Calculated properties

| Formula | Symmetry | System | Method | Remark | Result |
|---|---|---|---|---|---|
| Y5PdIn4 (101) surface | P4/mmm, no. 123 | 10.3 Å film | PBEsol | - | electronic DOS in a window of about ±0.2 eV centered on the Fermi energy 0.904 states/eV per atom |
| Mg2In7 (0001) surface | P-31m, no. 162 | 21.9 Å film | r²SCAN | doubtful: the k-mesh, or the interpolation on it, may be too coarse | electronic DOS in a window of about ±0.2 eV centered on the Fermi energy 0.336 states/eV per atom |
| NbMnCoGa (110) surface | F-43m, no. 216 | 8.3 Å film | PBEsol | - | electronic DOS in a window of about ±0.2 eV centered on the Fermi energy 0.763 states/eV per atom; spin polarization around the Fermi energy -27.08 %; largest local magnetic moment (spin contribution) 3.116 μB |
| Pd7Cu4In (001) surface | P-1, no. 2 | 6.6 Å film | PBEsol | doubtful | electronic DOS in a window of about ±0.2 eV centered on the Fermi energy 0.783 states/eV per atom |
| NiSi2 | Fm-3m | (311) surface, 14.6 Å film | r²SCAN+rVV10 | - | electronic DOS in a window of about ±0.2 eV centered on the Fermi energy 0.190 states/eV per atom |
| Cu3Al | P3m1 | (11-20) surface, 5.3 Å film | PBEsol | - | electronic DOS in a window of about ±0.2 eV centered on the Fermi energy 0.393 states/eV per atom |
| Sc5Co (100) surface | C2/m, no. 12 | 20.3 Å film | PBEsol | - | electronic DOS in a window of about ±0.2 eV centered on the Fermi energy 1.389 states/eV per atom |
| Ta2W4Mo (010) surface | Cm, no. 8 | 9.0 Å film | vdW-DF-C09 | - | electronic DOS in a window of about ±0.2 eV centered on the Fermi energy 0.753 states/eV per atom |